{"compound": "SbNbO₄", "space_group": "I4₁/a", "method": "MS-B86bl", "ΔH_f [eV atom⁻¹]": -1.88}
{"compound": "BaZnGa₃", "space_group": "I4̄m2", "method": "TM", "ΔH_f [eV atom⁻¹]": -0.43}
{"compound": "ZnAl₂S₄", "space_group": "P4̄2m", "method": "DFT-PBEsol", "ΔH_f [eV atom⁻¹]": -1.01}
{"compound": "B₅N₃P₂", "space_group": "Imm2", "method": "DFT-r2SCAN", "ΔH_f [eV atom⁻¹]": -0.58}
{"compound": "Ca₃Mn₂O₅", "space_group": "Immm", "method": "DFT-HSE06", "ΔH_f [eV atom⁻¹]": -2.41}
{"compound": "BaSrO8", "space_group": "C2", "method": "DFT-r2SCAN", "ΔH_f [eV atom⁻¹]": -1.09}
{"compound": "V₂SbS", "space_group": "R3m", "method": "OFR2", "ΔH_f [eV atom⁻¹]": -0.33}
{"compound": "V2MoRu", "space_group": "Fm-3m", "method": "PET-OMat-S (machine-learned potential)", "ΔH_f [eV atom⁻¹]": -0.25}
{"compound": "Co₉Cu₂Pd", "space_group": "Immm", "method": "DFT-PBEsol", "ΔH_f [eV atom⁻¹]": 0.11}
{"compound": "SrCu₂Ga₃", "space_group": "P6/mmm", "method": "r2SCAN+rVV10", "remark": "doubtful: it includes the strain energy of another functional's geometry", "ΔH_f [eV atom⁻¹]": -0.34}
{"compound": "AgCd₂InSe₄", "space_group": "I4̄2m", "method": "vdW-DF3-opt2", "remark": "doubtful: it includes the strain energy of another functional's geometry", "ΔH_f [eV atom⁻¹]": -0.46}
{"compound": "WPt", "space_group": "P4/nmm", "method": "MS-PBEl", "ΔH_f [eV atom⁻¹]": -0.22}
{"compound": "Fe₆Ni₃Si₂Ge", "space_group": "Imm2", "method": "DFT-r2SCAN", "ΔH_f [eV atom⁻¹]": -0.24}
{"compound": "Au₄AgIn", "space_group": "C2/m", "method": "DFT-r2SCAN", "ΔH_f [eV atom⁻¹]": -0.12}
{"compound": "TiPtCuIn", "space_group": "F4̄3m", "method": "DFT-HSE06", "ΔH_f [eV atom⁻¹]": -0.60}
{"compound": "BaTiP₂S₈", "space_group": "P3̄", "method": "PET-OMat-S+D3(BJ) (machine-learned potential)", "ΔH_f [eV atom⁻¹]": -0.93}